First-principles data

We ran HSE12 on the (010) surface of Ga₂In₂La₃ (C2/m) (8.3 Å slab) and found that its density of states within about 0.2 eV of the Fermi level is 0.555 states/eV per atom.

We ran r²SCAN+D3(BJ)+SOC on a neutral Pd-on-Au antisite in Pd5AuIn4 (P4/mmm) (40-atom cell, from the pure elements) (remark: doubtful: it includes the strain energy of another functional's geometry) and found that its formation energy is 0.04 eV.

When Zr₄AsSe₂S₃ (C2/m) is calculated with r²SCAN+D3(BJ)-ATM, the density of states within about 0.4 eV of the Fermi level is 0.407 states/eV per atom.

We ran PBEsol+D3 on the (010) surface of GaIn₃PAs₃ (Cm) (6.3 Å slab) and found that its electron affinity is 4.52 eV.

We ran LDA+SOC on Ti₃Te (Pm-3n) (remark: doubtful: it includes the strain energy of another functional's geometry) and found that its formation energy is -0.41 eV per atom.

We ran r²SCAN on Zr₂Ti₅HfO₂ (I4/mmm) and found that its formation energy is -1.14 eV per atom.

We ran r²SCAN+SOC on the (010) surface of TaPd2 (Immm) (9.6 Å film) (remark: doubtful: it includes the strain energy of another functional's geometry) and found that its surface energy is 2.63 J/m².

When the (001) surface of dihafnium nitride (Pnnm) (4.8 Å slab) is calculated with optB88-vdW, the calculated band gap is 0.00 eV.